{"compound": "m-HfO2", "system": "H–S defect pair (H_i–S_O), O sublattice position coordinated by 3 Hf atoms, mean separation 2.08 Å, total spin magnetization 1 μB (charge state +2), 0 μB (charge state +1)", "method": "r²SCAN", "remark": "it has rearranged away from the named sites; one charge is never the lowest (negative U); the host also self-traps holes; such energies were too low in their lab check", "vertical photoionisation energy for hole release from charge state +2 [eV]": 1.94}
{"compound": "bixbyite In2O3", "space_group": "Ia-3", "system": "H–F defect pair (H_i–F_i), net spin moment: 1 μB for charge +1, 0 μB for charge 0", "method": "HSE06", "remark": "the host also self-traps holes; such energies were too low in their lab check", "vertical photoionisation energy for hole release from charge state +1 [eV]": 1.31}